transition-state theory on ωB97M-V//r2SCAN+rVV10 predicts that the reaction OH* + Hthd → thd* + H2O (Hthd = 2,2,6,6-tetramethyl-3,5-heptanedione (enol)) on amorphous SiO2 with 4.1×10¹⁴ OH/cm² (10 Pa gas pressure, 1.45 nm² cell) (remark: r2SCAN+rVV10 missed its lab check on sticking probabilities; one patch of a glass that a learned potential made; the slab has a lower form) has a base-10 logarithm of the per-site net rate in s⁻¹ at 150 °C, assuming no competing reactions of -3.2, a base-10 logarithm of the per-site net rate in s⁻¹ at 250 °C, assuming no competing reactions of -2.7, a base-10 logarithm of the per-site net rate in s⁻¹ at 350 °C, assuming no competing reactions of -2.7 and a base-10 logarithm of the per-site net rate in s⁻¹ at 450 °C, assuming no competing reactions of -2.6.
LDA gives ML GeS (structure type: SnS) (at -2% biaxial strain, in a form with the polar displacement turned along the zigzag axis, on the polar form's lattice) (remark: not checked against measurements) an energy referenced to the polar state of 46.89 meV per 4-atom cell.
transition-state theory with Eckart tunneling on PW6B95-D3(BJ)//ωB97X-D3(BJ) gives the gas-phase abstraction Hf(N(CH3)2)4 + H → Hf(CH3NCH2)(N(CH3)2)3 + H2 (remark: not checked against measurements) a decadic logarithm of the reaction rate constant in cm³ per molecule per second at 100 °C in the high-pressure limit of -10.6, a decadic logarithm of the reaction rate constant in cm³ per molecule per second at 200 °C in the high-pressure limit of -10.5, a decadic logarithm of the reaction rate constant in cm³ per molecule per second at 300 °C in the high-pressure limit of -10.4 and a decadic logarithm of the reaction rate constant in cm³ per molecule per second at 400 °C in the high-pressure limit of -10.3.
r2SCAN gives wurtzite GaN with 33.3% Y on the cation sublattice (-3% biaxially strained (0001) film, disorder represented by a single Ga32Y16N48 SQS, concerted polarization flip through the flat-layered hexagonal structure) a ferroelectric polarization P_s along c, half of the total reversal 2P_s of 121.5 μC/cm2.
ωB97X-D3(BJ) predicts that gaseous CF3OH⁻ (doublet, in loosely held pieces, anion of: trifluoromethanol) has a vibrational zero-point energy of 0.642 eV, a harmonic frequency of the softest vibrational mode of 41 cm^-1 and a largest harmonic wavenumber of 2805 cm^-1.
optB88-vdW//rev-vdW-DF2 predicts that BH2Cl* dissociation to BHCl* + H* at the (111) surface of iridium (remark: the same calculation in rev-vdW-DF2 missed its lab check; only an estimate, as no saddle converged) has an intrinsic activation energy of the surface step, from the adsorbed reactant of 0.20 eV and a transition-state energy referenced to the vapor-phase reactant of -1.71 eV.
r2SCAN gives an O atom (bonded to 2 In and 1 Ga at 1.87 to 2.22 Å) in a-InGaZnO (In:Ga:Zn = 10:1:1) (sample 1, generated by quenching, no defect introduced) (remark: such values missed their lab check; a learned potential made the glass) a ¹⁷O C_Q of 6.60 MHz and an asymmetry parameter of the nuclear quadrupole interaction of 0.37.
one-shot HSE06 on r2SCAN+rVV10 orbitals and geometries predicts that a substrate-free HfO2 film with a thickness of 6 cation layers, cut parallel to the (001) plane of the polar Pca21 crystal (polar axis c, 1×2 cell, with 2 × (OH⁻ added on the positive face and H⁺ added on the negative face), doped with 1 La for Hf and 1 F for O per 52 Å² cell, dopants in the outermost cation layer at the polarization's positive face) (remark: the same calculation in r2SCAN+rVV10 missed its lab check) has an energy change on moving La from the middle of the film to the given site (negative if favorable) of -1.473 eV per La.
r2SCAN+rVV10 gives the reaction N-H* + InMe3 → N-InMe2* + CH4 (first ligand exchange) on NH2/H-terminated Si(100)-(2×1), one of each per dimer, with all NH2 groups on the same side of the dimer row (surface cell area 1.18 nm²) (remark: not checked against measurements) an E_ads before reaction (negative = bound) of -0.98 eV, a net reaction energy including product desorption, from separated reactants to separated products of -1.47 eV, an energy of the adsorbed products relative to the separated reactants, before desorption of -1.63 eV and an E_des (product) of 0.16 eV.
HSE06-D3(BJ)//r2SCAN+rVV10 gives the reaction MoCl5 → MoCl4* + Cl* at a full inhibitor layer of trimethoxy(propyl)silane (bound by Si(nPr)(OMe)3 + H* → SiC5H13O2* + CH4O; 2.3 per nm²) on hydroxylated monoclinic ZrO2(-111), with 4.5 bridging OH per nm² (1.33 nm² cell) (remark: not checked against measurements; a surface atom is drawn up, over an unknown barrier; other bonds change too) a ΔE_rxn (separated reactants → adsorbed products) of -0.27 eV.
transition-state theory with Eckart tunneling on r2SCAN-D4//ωB97X-D3(BJ) gives the vapor-phase exchange reaction of MoF6 with SiH3N(CH3)2 yielding Mo(N(CH3)2)F5 and SiH3F (remark: not checked against measurements; overstated, as the saddle lies below the reactants) a decadic logarithm of the reaction rate constant in cm³ per molecule per second at 100 °C in the high-pressure limit of -16.4, a decadic logarithm of the reaction rate constant in cm³ per molecule per second at 200 °C in the high-pressure limit of -16.3, a decadic logarithm of the reaction rate constant in cm³ per molecule per second at 300 °C in the high-pressure limit of -16.2 and a decadic logarithm of the reaction rate constant in cm³ per molecule per second at 400 °C in the high-pressure limit of -16.2.
ωB97X-D3(BJ) predicts that gas-phase abstraction from SiF4 by atomic hydrogen to form SiF3 and HF has an activation entropy ΔS‡ at 298 K and 1 bar for the doublet pathway from isolated reactants of -73.7 J/(mol K) and a ZPVE term in the enthalpy barrier for the doublet channel with respect to infinitely separated reactants of 7.8 kJ mol⁻¹.
r2SCAN+rVV10 predicts that the etch step (*N)2SnF2 + HCl(g) → (*N)SnClF2 + *NH (HCl breaking the Sn-N back bond; once the site has reacted with 1 HF; Sn in place of the reacting Si atom; the site also has a dative bond to *NH2) on β-Si3N4(0001) with a mixed termination of 6.0 NH2 nm⁻² and 6.0 NH nm⁻² (1.50 nm² supercell) (remark: charges from the smooth valence density) has a combined Bader charge of the atoms originally in the gas phase, with the products still adsorbed of -0.10 e.
LAK on r2SCAN geometries gives an In atom (with a share of the trapped electrons; neighbours O at 2.17, 2.30 and 2.51 Å; nearest metal Zn at 3.14 Å; 3.22 Å from the defect) at an O vacancy holding one H (charge -1; as H on metal; the missing O was bonded to 2 In, 1 Ga and 1 Zn; nearest metals Zn at 2.1 Å, Ga at 2.2 Å, In at 2.6 Å, Ga at 3.2 Å and In at 3.2 Å) in low-density a-InGaZnO4 (ρ = 4.75 g/cm³) (remark: such values missed their lab check, which had only other elements; a learned potential made the glass; it may ionize in a larger cell; metals trap two of the electrons, and in HSE06 such forms are almost never as stable as charge +1; includes a lasting rearrangement of the glass) a ¹¹⁵In NQCC (C_Q) of -256 MHz and an asymmetry parameter of the nuclear quadrupole interaction of 0.65.
LDA on r2SCAN+rVV10 geometries gives fluorine substituted on the oxygen site at the 180° domain wall on (010) in ferroelectric Pca2_1 Hf0.5Zr0.5O2 (with the tetragonal pattern reversed and the polar layers in register, which is locally Pbca, cations ordered in planes that alternate along c, charge +1, defect at (0.25, 0.75, 0.25) of the non-polar parent's cell, 3-fold O site, one defect per 53 Å² of wall) (remark: not checked against measurements; uncorrected for its images' field, which can attract the wall) a defect–wall interaction energy, with attraction counted as positive of 0.005 eV and an absolute energy difference between the two domains of 0.000 eV.
r2SCAN+rVV10 gives the Ir_3 cluster on the clean wurtzite ZnO(10-10) surface (remark: this method missed its lab check; reactions weren't searched for, so a lower one may exist) an energy of the surface-bond-breaking configuration relative to the lowest-energy intact configuration of -1.25 eV.
ωB97M-V/C-PCM//B3LYP-D4 predicts that the In–As bond-breaking reaction of the InAs model cluster In(OH)2(H2O)-AsH2 with AcOH in water (explicit solvation by 3 further H2O, 1 mol dm⁻³ etchant, mechanism in which the metal first coordinates the new ligand) (remark: this method missed its lab check; the vibrations don't confirm a saddle; includes the metal's uptake of water; the metal may hold too few waters) has a fourth transition-state free energy with respect to infinitely separated reactants (indium–arsenic bond cleavage, 25 °C) of 14.6 kJ mol⁻¹.
LAK on r2SCAN geometries gives an O atom (neighbours Zn at 1.97 Å (which has 4 O), Zn at 1.98 Å (4 O), Zn at 2.02 Å (4 O), Zn at 2.05 Å (4 O); 2.67 Å from the defect) at interstitial H (charge 0; as H on metal; nearest metals Zn at 1.7 Å, Zn at 1.8 Å, Zn at 3.0 Å, Zn at 3.2 Å and Zn at 3.3 Å) in amorphous gallium zinc oxide with an atomic Ga:Zn ratio of 1:5 (remark: a learned potential made the glass; this form is never the stable one in HSE06) a s-projected atomic spin population (PAW sphere) of 0.003 electrons and a n_p↑ − n_p↓ within the atomic PAW sphere of 0.073 electrons.
r2SCAN gives Gd-doped polar orthorhombic Hf0.5Zr0.5O2 (Pca2₁) with Gd on 6.25% of cation sites and charge-compensating vacancies on 1.56% of O sites ((111)-oriented film, ε = -1% (biaxial), one Hf15Zr15Gd2O63 special quasirandom structure, monodomain, x1 along the long cell axis, x3 along P referenced to fluorite) (remark: not checked against measurements) a piezoelectric modulus e33 of -1.39 C m⁻², a piezoelectric modulus e31 of -1.29 C m⁻², a piezoelectric modulus e32 of -1.57 C m⁻², a piezoelectric modulus e15 of -0.19 C m⁻² and a piezoelectric modulus e24 of 0.68 C m⁻².
transition-state theory on r2SCAN+rVV10 gives the reaction Ta-O + H2 → Ta-H + H-O of one molecule with one Ta-O bond in a-Ta2O5 (attack on Ta bonded to 6 O, cleaving one typical 1.95 Å bond to O that bridges 2 Ta at 145°) (remark: not checked against measurements; a learned potential made the glass; other bonds change too; the search is unsure in glasses with a metal; reducing the cations instead may be far more favourable; the attacked bond doesn't fully break; a higher saddle may lie on the way; the search may have missed a lower form; no tunnelling or back reaction) a common logarithm of the rate constant in s⁻¹ at T = 400 °C, given a molecule neighboring the bond of 7.5, a lg r at 400 °C (reaction frequency r per bond in s⁻¹, gas uptake equilibrated at 1 bar) of -5.5, a common logarithm of the rate constant in s⁻¹ at T = 900 °C, given a molecule neighboring the bond of 9.4 and a lg r at 900 °C (reaction frequency r per bond in s⁻¹, gas uptake equilibrated at 1 bar) of -0.6.
HSE06 on r2SCAN+rVV10 geometries gives t-phase ZrO2 (space group P42/nmc) with 6.25 cation% Ce (Zr30Ce2O64 SQS supercell, one configuration, matched to the polar phase's (001) plane at 0% biaxial strain, own lowest-energy orientation) (remark: the same calculation in r2SCAN+rVV10 missed its lab check) a total energy relative to the ferroelectric orthorhombic (Pca2_1) film of 27.8 meV per formula unit.
LAK on r2SCAN geometries predicts that an O atom (bonded to 3 In; 3.53 Å from the defect) at interstitial H (charge +1; as a hydroxyl; nearest metals Ga at 2.4 Å, In at 2.6 Å, In at 2.9 Å, In at 2.9 Å and In at 3.1 Å) in a-InGaZnO (In:Ga:Zn = 3:2:1) (remark: such values missed their lab check; a learned potential made the glass; includes a lasting rearrangement of the glass) has a ¹⁷O C_Q of 4.49 MHz.
HSE06 on r2SCAN geometries predicts that an O atom (bonded to 3 Ga; 3.16 Å from the defect) at an O vacancy (charge 0; the missing O was bonded to 1 In and 2 Ga; nearest metals Ga at 1.6 Å, Ga at 1.8 Å, In at 2.2 Å, Ga at 3.2 Å and Ga at 3.5 Å) in amorphous indium gallium oxide with an atomic In:Ga ratio of 1:2 (remark: such values missed their lab check; a learned potential made the glass) has a ¹⁷O C_Q of 4.71 MHz.
r2SCAN on r2SCAN+rVV10 geometries predicts that the adsorbed product of the step MoO2Cl2 → MoO2Cl* + Cl* on Ru(0001) with one hcp-bound O atom per four top-layer Ru atoms (2×2 periodicity) (adsorbate coverage of 0.99 per nm²) (remark: the product may have lower forms) has a surface work function in the presence of the adsorbate of 5.61 eV.
harmonic transition-state theory on RPBE//rev-vdW-DF2 predicts that the reaction RuO4* → RuO3* + O* on Al-terminated RuAl(100) precovered with 2.8 CH3 per nm² (1.07 nm² surface supercell) (remark: the surface itself rearranges; the barrier may be too high, as the path starts above the reactants' lowest state; may be too fast, as any rise to the separated fragments isn't counted) has a decadic logarithm of the forward rate coefficient in s⁻¹ at 200 °C of 4.1, a decadic logarithm of the forward rate coefficient in s⁻¹ at 300 °C of 5.8 and a decadic logarithm of the forward rate coefficient in s⁻¹ at 400 °C of 6.9.
r2SCAN gives C on the O site in monoclinic gallia (charge state +4, at the O site coordinated by 3 Ga at 1.84–1.94 Å) (remark: such values missed their lab check, which had only other elements) a defect-induced change in the 2p binding energy of one gallium atom 1.3 Å from the center of the defect (initial-state model, relative to the perfect crystal) of 2.27 eV, a defect-induced change in the 2p binding energy of one gallium atom 1.9 Å from the center of the defect (initial-state model, relative to the perfect crystal) of 1.54 eV, a Ga 2p binding energy shift from the defect-free crystal in the initial-state approximation, for one atom 3.6 Å from the defect centre (lower value of 2 site types at this distance) of 1.56 eV, an initial-state Ga 2p core-level binding energy shift relative to the pristine crystal for an atom 3.6 Å from the defect center (higher value of 2 inequivalent site types at that distance) of 1.87 eV and a defect-induced change in the 2p binding energy of one gallium atom 3.8 Å from the center of the defect (initial-state model, relative to the perfect crystal) of 1.60 eV.
transition-state theory on ωB97M-V//PBE0-D3(BJ) predicts that the gas-phase reaction SiMe3(NEt2) + H2O → SiMe3(OH) + HNEt2 (remark: not checked against measurements; the barrier from the reactants' complex may be much higher) has a log10(k′/s⁻¹), with k′ the pseudo-first-order rate constant at 100 Pa co-reactant and 200 °C of -7.8, a log10(k′/s⁻¹), with k′ the pseudo-first-order rate constant at 100 Pa co-reactant and 300 °C of -6.2 and a log10(k′/s⁻¹), with k′ the pseudo-first-order rate constant at 100 Pa co-reactant and 400 °C of -5.0.
HSE06 on r2SCAN geometries gives an O atom (bonded to 1 In and 3 Zn; 3.14 Å from the defect) at interstitial H (charge -1; as H on metal; nearest metals In at 1.8 Å, In at 2.5 Å, In at 2.9 Å, In at 3.2 Å and Zn at 3.3 Å) in a-InGaZnO (In:Ga:Zn = 2:1:3) (remark: such values missed their lab check; a learned potential made the glass; usually not the lowest form at this charge) a ¹⁷O C_Q of -2.70 MHz.
ωB97M-V//ωB97X-D3(BJ) predicts that the gas-phase DEA pathway from CrO2(OH) to the fragment anion OH⁻ and its neutral counterpart CrO2 (remark: not checked against measurements; the double hybrid and the other functionals disagree) has a reaction threshold energy from thermochemistry at 0 K of 2.14 eV.
HSE06 gives B on the Se site in rhombohedral indium(II) selenide (substitutional site 3a, coordination number 3 with In ligands, mean bond length at the site 2.65 Å) a transition level ε(0/-1) measured from the VBM of 0.34 eV and a transition level ε(0/-1) measured down from the CBM of 0.81 eV.
rev-vdW-DF2 gives Ga-for-S substitution in a freestanding 2H-phase MoS2 monolayer (remark: not checked against measurements) an E_form of the neutral defect relative to elemental solid Ga and α-S of 3.06 eV.
harmonic transition-state theory on optB88-vdW//rev-vdW-DF2 predicts that OOH* dissociation to O2* + H* at the (111) surface of copper (remark: the same calculation in rev-vdW-DF2 missed its lab check on barriers) has a decadic logarithm of the forward rate coefficient in s⁻¹ at 200 °C of 0.8, a decadic logarithm of the forward rate coefficient in s⁻¹ at 300 °C of 2.8, a decadic logarithm of the forward rate coefficient in s⁻¹ at 400 °C of 4.3 and a log10 of the reverse rate constant in s⁻¹ at 300 °C, per site at unit coverages of 6.6.